We ran mBJ on Si2C3 in C2/m and found that its median energy of optical excitations is 6.857 eV.